Simulation summary

Crystal, System, Functional, Remark, Zinc 2p3/2 core-electron binding energy shift (ΔCEBE) from the same level in the substrate [eV]
"(0001) face of wurtzite-structure ZnO after hydroxylation, carrying 5.6 OH bridges per nm²", "surface Zn atom (bonded to 4 O, and to F of the adsorbate; 1.1 Å below the adsorbate-free surface's top heavy atom) beside intact adsorbed ClF3, adsorbed at an areal density of 0.92/nm²", PBEsol ΔSCF on r²SCAN+rVV10 geometries, "its lab check passed, but had no case like this; the slab has an unscreened polarization field; partly dissociated, with a bond stretched by over 18%; the slab's own field lowers the top's lines by roughly 0.2 eV against the substrate's; at best metastable, as a reacted form is lower; a bond of the surface opens", 0.17